First-principles data

Task: estimate the RPBE result for Pt2Si (I4/mmm).
Answer: computed energy gap 0.00 eV

Task: estimate the PBEsol result for YLiSi (P-62m) (-3.6% biaxial strain in the (0001) plane, other dimensions held).
Answer: computed energy gap 0.00 eV

Q: What does r2SCAN give for CrP (P63/mmc) (on the lattice of CrAs)?
A: The computed energy gap is 0.00 eV.

Q: What does GLLB-SC give for Sr2AlTaO6 (P4/mmm) (+1% uniaxial strain along [100])?
A: The computed energy gap is 2.98 eV.